[r²SCAN, against HSE06's band edges] zinc-blende InP (space group F-43m), interstitial F: donor ionisation energy (EC − ED) = 1.26 eV, acceptor level above the VBM = 0.09 eV, depth of the deepest CTL from the closest band edge = 0.09 eV